oxygen interstitial defect in amorphous In-Ga-Zn oxide of metal composition In:Ga:Zn = 1:2:1, at a site where it rests at charge 0 as a peroxide ion, with O bonded to Ga at 1.91 Å, Zn at 1.94 Å, and O bonded to Ga at 1.87 Å, Fermi level at the conduction band minimum, against ½O2; DD-PBE0 (remark: a learned potential made the glass; not checked against measurements, and a related check on crystals missed; one site in one model); formation energy (charge 0): 0.95 eV; formation energy (charge -2): -2.18 eV
SiHN(C(CH3)(NCH3))(CH3) adsorbed on Ru/Si-terminated CsCl-type RuSi(110); RPBE//rev-vdW-DF2 (remark: the same calculation in rev-vdW-DF2 missed its lab check); formation energy (against CH4(g), NH3(g), SiH4(g) and H2(g)): 4.68 eV
oxygen interstitial in low-density a-InGaZnO4 with a density of 5.24 g cm⁻³, at a site where it rests at charge 0 as a peroxide ion, with O bonded to Ga at 1.93 Å, Zn at 2.25 Å, In at 2.48 Å, and O bonded to Zn at 2.11 Å, In at 2.15 Å, Zn at 2.38 Å, Fermi level at the conduction band minimum, against ½O2; DFT-HSE06 (remark: a learned potential made the glass; not checked against measurements, and a related check on crystals missed; one site in one model); formation energy (charge 0): 0.74 eV; formation energy (charge -2): -1.59 eV
SiI2OC(CH3)(CHC(CH3)(O)) on NiSi2(111), Si termination; r2SCAN+rVV10//rev-vdW-DF2 (remark: the same calculation in rev-vdW-DF2 missed its lab check); formation energy (against CH4(g), H2O(g), SiH4(g), HI(g) and H2(g)): 1.57 eV